Computed values

UOIBr2 [C2/m, no. 12] was studied in r2SCAN+rVV10 shifted to the HSE06 gap, where its theoretical onset above band gap equals 0.08 eV, its onset of direct absorption at 10 per μm equals 2.27 eV, its direct absorption at 589 nm equals 1.9 per μm and its efficiency of an ideal solar cell 0.5 μm thick by direct absorption equals 26.3 %.

GaMnBa2S5 [Cmc2_1, no. 36] was studied in r2SCAN+rVV10 shifted to the HSE06 gap, where its theoretical onset above band gap equals 0.03 eV, its onset of direct absorption at 10 per μm equals 2.86 eV, its direct absorption at 589 nm equals 5.8 per μm and its efficiency of an ideal solar cell 0.5 μm thick by direct absorption equals 20.1 %.